At the r2SCAN+rVV10 level, the CoPtCuAl5 (1 1 0) surface (P4mm, no. 99) (4.0 Å thick layer) shows a computed band gap of 0.00 eV.
According to HISS, the Mg2YGa4 (0 0 1) surface (C2/c, no. 15) (8.7 Å thick layer) has a computed band gap of 0.00 eV.
At the rVV10 level, a two-dimensional crystal of Mo2SSe2Te (Cm, no. 8) (2L) shows a computed band gap of 1.01 eV.
At the HISS level, the CaV2Ga4 (1 0 1) surface (I4/mmm, no. 139) (4.0 Å thick layer) shows a computed band gap of 0.00 eV.